{"compound": "Ba2YbSbO6", "space_group": "Fm-3m", "system": "(110) surface, ending in 2 O over Ba2YbSbO2", "method": "r2SCAN", "position of filled surface states above the valence band edge [eV]": 0.18, "tensile surface stress τ averaged over in-plane directions [N/m]": -0.1}
{"compound": "(1 1 0)-oriented rock salt MnO surface", "space_group": "#225", "system": "outermost layer MnO, subsurface MnO", "method": "r²SCAN+U", "position of filled surface states above the valence band edge [eV]": 0.59, "lowest empty surface level below the bottom of the conduction band [eV]": 0.73, "tensile surface stress τ averaged over in-plane directions [N/m]": 2.4}
{"compound": "(01-15)-oriented SrB₂S₄ surface", "space_group": "#148", "system": "outermost layer half a plane of S, subsurface 2 S and B", "method": "r2SCAN", "position of filled surface states above the valence band edge [eV]": 0.92, "tensile surface stress τ averaged over in-plane directions [N/m]": 0.5}
{"compound": "thulium phosphide (TmP₅)", "space_group": "#11", "system": "(0 1 0) facet, outermost layer half a plane of TmP, subsurface P", "method": "r2SCAN", "remark": "4f levels left out", "position of filled surface states above the valence band edge [eV]": 0.16, "tensile surface stress τ averaged over in-plane directions [N/m]": 1.2}
{"compound": "(1 0 1)-oriented SrMnO₄B surface", "space_group": "#62", "system": "outermost layer O (out of SrO₃), subsurface B, SrO₂ (out of SrO₃) and Sr", "method": "r²SCAN+U", "position of filled surface states above the valence band edge [eV]": 0.32, "tensile surface stress τ averaged over in-plane directions [N/m]": 0.2}
{"compound": "Pb2CrF7", "space_group": "P21/c", "system": "(10-2) surface, ending in F over F, F and F", "method": "r²SCAN+U", "position of filled surface states above the valence band edge [eV]": 0.15, "tensile surface stress τ averaged over in-plane directions [N/m]": 0.6}
{"compound": "(0 1 0)-oriented double perovskite Ca₃TeO₆ surface", "system": "outermost layer O, subsurface O and CaO", "method": "r2SCAN", "position of filled surface states above the valence band edge [eV]": 0.85, "lowest empty surface level below the bottom of the conduction band [eV]": 0.44, "tensile surface stress τ averaged over in-plane directions [N/m]": -0.2}
{"compound": "BaZn(CO3)2", "space_group": "R-3", "system": "(0001) surface, ending in half a plane of Zn over CO3", "method": "r2SCAN", "position of filled surface states above the valence band edge [eV]": 0.12, "tensile surface stress τ averaged over in-plane directions [N/m]": 1.0}
{"compound": "(1 0 -1)-oriented La₂SiO₅ surface", "space_group": "#14", "system": "outermost layer O, subsurface O and La", "method": "r2SCAN", "position of filled surface states above the valence band edge [eV]": 0.61, "tensile surface stress τ averaged over in-plane directions [N/m]": 0.4}
{"compound": "dysprosium cobalt aluminum sulfide (Dy₃CoAlS₇)", "space_group": "#173", "system": "(10-10) facet, outermost layer S, subsurface S and Dy", "method": "r2SCAN", "remark": "4f levels left out", "position of filled surface states above the valence band edge [eV]": 0.16, "tensile surface stress τ averaged over in-plane directions [N/m]": 1.6}
{"compound": "Y4Al2O9", "space_group": "P21/c", "system": "(011) surface, ending in half a plane of O over half a plane of O and Al", "method": "r2SCAN", "position of filled surface states above the valence band edge [eV]": 0.96, "lowest empty surface level below the bottom of the conduction band [eV]": 0.96, "tensile surface stress τ averaged over in-plane directions [N/m]": 1.6}
{"compound": "YMoN3", "space_group": "C2/c", "system": "(001) surface, ending in N over 2 N", "method": "r2SCAN", "position of filled surface states above the valence band edge [eV]": 0.40, "tensile surface stress τ averaged over in-plane directions [N/m]": 3.7}
{"compound": "(1 0 0)-oriented HfBa₂Te₂S₂ surface", "space_group": "#139", "system": "outermost layer HfBa2Te2S2, subsurface HfBa2Te2S2", "method": "r²SCAN+rVV10", "position of filled surface states above the valence band edge [eV]": 0.22, "tensile surface stress τ averaged over in-plane directions [N/m]": 0.9}
{"compound": "bandylite (CuBO₄H₄Cl)", "system": "(1 0 2) facet, outermost layer Cl (out of Cu₂O₂H₂Cl₂), subsurface H (out of OH), O (out of BO), half a plane of H, half a plane of H, O, B (out of BO), O (out of OH), Cu₂O₂H₂Cl (out of Cu₂O₂H₂Cl₂) and OH", "method": "r2SCAN", "position of filled surface states above the valence band edge [eV]": 0.41, "tensile surface stress τ averaged over in-plane directions [N/m]": 0.1}
{"compound": "(1 0 0)-oriented MnBa₂TeO₆ surface", "space_group": "#225", "system": "outermost layer half a plane of Ba, subsurface O", "method": "r²SCAN+U", "position of filled surface states above the valence band edge [eV]": 0.14, "lowest empty surface level below the bottom of the conduction band [eV]": 0.17, "tensile surface stress τ averaged over in-plane directions [N/m]": 2.2}
{"compound": "barium zirconium oxide (Ba₂Zr₇O₁₆)", "space_group": "#148", "system": "(11-23) facet, outermost layer 2 O, subsurface 3 O", "method": "r2SCAN", "position of filled surface states above the valence band edge [eV]": 0.24, "tensile surface stress τ averaged over in-plane directions [N/m]": 2.6}
{"compound": "(1 0 -1)-oriented ZnLaB₅O₁₀ surface", "space_group": "#14", "system": "outermost layer O, subsurface B (out of BO₂), 2 O (out of BO₂) and O", "method": "r2SCAN", "position of filled surface states above the valence band edge [eV]": 0.89, "lowest empty surface level below the bottom of the conduction band [eV]": 0.33, "tensile surface stress τ averaged over in-plane directions [N/m]": 0.9}
{"compound": "calcium zirconium oxide (Ca₂Zr₃O₈)", "space_group": "#12", "system": "(1 1 0) facet, outermost layer O, subsurface O and Ca", "method": "r2SCAN", "position of filled surface states above the valence band edge [eV]": 0.34, "tensile surface stress τ averaged over in-plane directions [N/m]": 0.3}
{"compound": "tantalum vanadium oxide (TaVO₄)", "space_group": "#12", "system": "(0 1 0) facet, outermost layer half a plane of TaVO₄, subsurface TaVO₄", "method": "r²SCAN+U", "position of filled surface states above the valence band edge [eV]": 0.23, "lowest empty surface level below the bottom of the conduction band [eV]": 0.20, "tensile surface stress τ averaged over in-plane directions [N/m]": 2.2}
{"compound": "(0 0 1)-oriented Y₂Si₂O₇ surface", "space_group": "#11", "system": "outermost layer 2 O, subsurface Si", "method": "r2SCAN", "position of filled surface states above the valence band edge [eV]": 0.91, "lowest empty surface level below the bottom of the conduction band [eV]": 0.21, "tensile surface stress τ averaged over in-plane directions [N/m]": 1.2}
{"compound": "rubidium beryllium fluoride (Rb₂BeF₄)", "space_group": "#62", "system": "(1 0 0) facet, outermost layer Rb, subsurface F", "method": "r2SCAN", "position of filled surface states above the valence band edge [eV]": 0.40, "tensile surface stress τ averaged over in-plane directions [N/m]": 0.2}
{"compound": "Th2O(PO4)2", "space_group": "Cmce", "system": "(100) surface, ending in 2 O over Th2O5P2", "method": "r2SCAN", "position of filled surface states above the valence band edge [eV]": 0.32, "lowest empty surface level below the bottom of the conduction band [eV]": 0.19, "tensile surface stress τ averaged over in-plane directions [N/m]": 1.7}
{"compound": "strontium chromium niobium oxide (Sr₂CrNbO₆)", "space_group": "#225", "system": "(1 1 0) facet, outermost layer half a plane of O, subsurface Sr₂CrNbO₂", "method": "r²SCAN+U", "position of filled surface states above the valence band edge [eV]": 0.51, "tensile surface stress τ averaged over in-plane directions [N/m]": 0.7}
{"compound": "(1 0 1)-oriented ZnYAsO surface", "space_group": "#129", "system": "outermost layer Y, subsurface ZnO", "method": "r2SCAN", "position of filled surface states above the valence band edge [eV]": 0.15, "lowest empty surface level below the bottom of the conduction band [eV]": 0.11, "tensile surface stress τ averaged over in-plane directions [N/m]": 0.6}